Calculated properties

| crystal | system | functional | remark | result |
|---|---|---|---|---|
| unterminated a-InGaZnO₄ slab | etch step *ZnCl + HCl(g) → *ZnCl-Cl + H (on 1 O) (HCl splitting its H-Cl bond; once the site has reacted with 1 HCl), at a site with one Zn that starts bonded to O at 1.96, O at 1.97, O at 2.05 and Cl at 2.30 Å, 1.16 nm² cell | transition-state theory on RPBE//r²SCAN+rVV10 | not checked against measurements; a barrierless path may exist; one patch of a glass that a learned potential made; the reference surface relaxed to a lower form | log10 of the elementary-step rate per free surface site in s⁻¹ from the gas at p = 1 Torr and T = 600 °C 2.2 |
| non-polar orthorhombic (Pbcn) HfO2 with La on 6.25% of the cation sites and W on 3.12% of the cation sites | stress-free, one quasi-random Hf29La2WO64 cell | r²SCAN+rVV10 | not checked against measurements | smallest of the three pseudocubic lattice parameters 4.976 Å; b_pc (a_pc ≤ b_pc ≤ c_pc) 5.193 Å; largest of the three pseudocubic cell lengths 5.658 Å |
| SiF₃I* dissociation to SiF₃* and I* on C54-phase TiSi₂(131) with mixed Si/Ti termination (indexed with a < b < c) | - | harmonic transition-state theory on optB88-vdW//rev-vdW-DF2 | the same calculation in rev-vdW-DF2 missed its lab check on barriers | log10 k_f(200 °C) in s⁻¹ 11.7; log10 k_f(300 °C) in s⁻¹ 11.9; log10 k_f(400 °C) in s⁻¹ 12.0; log10 of the reverse rate constant in s⁻¹ at 300 °C, per site at unit coverages -3.9; log₁₀ of the surface reaction probability per collision from the gas phase at 300 °C 0.0 |
| Zn at the coincidence interface of Mo(001) with TiN(001) | one solute atom per 0.79 nm², matched at 8:9 surface cells, rotated by 45°, TiN strained by -0.7% and -0.7% | DFT-r2SCAN | not checked against measurements; an idealized interface, with no sites tried inside the TiN | free-surface segregation energy of a solute from a substitutional site in bulk Mo to the Mo fracture surface (negative if bound) -1.71 eV |
| bare Pt(111) surface | 3-hexyne adsorbed, surface cell area 1.07 nm² | transition-state theory on r²SCAN+rVV10 | its electronic state is in doubt | activation energy for molecular desorption from the Arrhenius equation at 250 °C 3.21 eV; log10(ν_des / s⁻¹) for desorption of the intact molecule at 250 °C 18.9; log10 k_des (k_des in s⁻¹) for desorption of the intact molecule at 150 °C -19.3; log10 k_des (k_des in s⁻¹) for desorption of the intact molecule at 250 °C -12.0; log10 k_des (k_des in s⁻¹) for desorption of the intact molecule at 350 °C -7.1; log10 k_des (k_des in s⁻¹) for desorption of the intact molecule at 450 °C -3.5 |
| bare W(110) surface | bis(ethylcyclopentadienyl)ruthenium adsorbed on a full inhibitor layer of acetylacetone (enol) (bound by Hacac → C5H7O2* + ½ H2; 2.7 per nm²), supercell area 1.48 nm², p_gas = 10 Pa | transition-state theory on rev-vdW-DF2//r²SCAN+rVV10 | not checked against measurements; with estimated vibrations | log10(θ) at adsorption-desorption equilibrium for the intact molecule, 250 °C, reactions ignored -8.7 |
| OH on Rh(111) | - | optB88-vdW//rev-vdW-DF2 | the same calculation in rev-vdW-DF2 missed its lab check | ΔE_form (ref. H₂O(g) and H₂(g)) -0.05 eV |
| amorphous ternary oxide containing indium and zinc in a mole ratio of 1 to 1 | H atom (neighbours In at 1.90 Å (which has 5 O), In at 2.04 Å (4 O), In at 2.27 Å (5 O); nearest O at 2.54 and 2.72 Å) at an O vacancy holding two H (charge 0; as two H on metals; the missing O was bonded to 4 In; nearest metals In at 2.1 Å, In at 2.1 Å, In at 2.3 Å, In at 2.5 Å and In at 3.5 Å) | DFT-r2SCAN | such values missed their lab check, which had only other elements; a learned potential made the glass; includes a lasting rearrangement of the glass | quadrupolar coupling C_Q(²H) 0.048 MHz; η (EFG) 0.49 |
| a rearranged form of bare β-Ga2O3(010), after adsorbing 10.2 HBr per nm² | 1.37 nm² cell | r²SCAN+rVV10 | a rebuilt layer, which a real surface needn't reach; from a provisional projection | mean ICOHP per H-O bond, added H with 1 O neighbors -8.92 eV; ICOBI_avg (H–O) for added H with 1 H–O bonds 0.72 |
| zincblende AlN with 16.7% Lu cation substitution | fully relaxed Al₄₀Lu₈N₄₈ supercell, one special quasi-random structure | r²SCAN+rVV10 | - | volume per cation 22.56 Å^3 |
| Ru(0001)-p(2×2)-O (θ = 1/4, hcp sites) | C atom (bonded to 3 H and C; 2.4 Å above the adsorbate-free surface's top heavy atom) of intact adsorbed C2H6, adsorption density 0.99 nm⁻² | PBEsol ΔSCF on r²SCAN+rVV10 geometries | - | Fermi-referenced C 1s XPS binding energy calibrated to a single measured peak 284.29 eV |
| gas-phase electron-impact dissociative ionization SbF + e⁻ → F⁺ + Sb + 2e⁻ | - | ωB97M-V//ωB97X-D3(BJ) | not checked against measurements | thermodynamic threshold energy at 0 K 21.60 eV |